Formula; Symmetry; Theory; E_f [eV atom⁻¹]
hexagonal BaPt; P63/mmc; SCAN+rVV10; -0.9